Simulation summary

AlI3 adsorbed on Al-terminated Ni2Al3(10-11) | rev-vdW-DF2 (remark: some starts fell apart, so it may be short-lived) | nearest-neighbour distance from adsorbate Al to surface Al 2.52 angstrom | shortest I-Al distance (adsorbate I, surface Al) 2.79 angstrom | longest Al-I bond length in the adsorbate 2.74 angstrom